DFT results

Cd2BeS3 (P3m1) by LDA (VWN) => m_e* 0.17 m0
Ge2 Hf1 O8 Si1 (C2) by DFT-PBE => m_e* 0.63 m0
Al1 B7 N8 (Cm) by DFT (LDA) => m_e* 1.04 m0
indium monosulfide (InS), atomically thin sheet, uniaxially strained in-plane by +0.8%, normal to a shortest lattice vector by PBE+D2 => m_e* 0.24 m0
cubic lead titanate by DFT (LDA) (remark: doubtful) => m_e* 0.64 m0
strontium aluminum tantalate (Sr2AlTaO6) (P4/mmm) by DFT (r2SCAN) (remark: doubtful) => m_e* 0.43 m0
ordered Sn0.75Si0.25O2 (Immm), biaxially strained by +2.25% in the (001) plane by DFT-PBE => m_e* 0.19 m0
yttrium scandium aluminum nitride (YScAlN3) (C2/m) by DFT (r2SCAN) => m_e* 0.33 m0
LiLaHfTiO6 (F-43m) by DFT-PBEsol => m_e* 0.60 m0
ZnSiN2 (R3m) by PBE+D3(BJ) => m_e* 0.22 m0
ordered Mg0.25Cd0.75S0.5Se0.5 (Cm), biaxially strained by -1% in the (001) plane by DFT-PBEsol => m_e* 0.12 m0
SnHfO4 (P-421m) by DFT (r2SCAN) => m_e* 0.43 m0
lithium carbide (LiC) (Immm) by DFT-PBE => m_e* 0.60 m0
ordered Ga0.75Al0.25As0.75Sb0.25 (Cm) by DFT-PBEsol => m_e* 0.04 m0
ordered GeS0.5Se0.5, atomically thin sheet by DFT-PBEsol (remark: doubtful) => m_e* 0.15 m0
Ge3Si13 (Cm), +0.8% biaxial strain in the (001) plane by GFN1-xTB (tight binding) (remark: doubtful) => m_e* 0.34 m0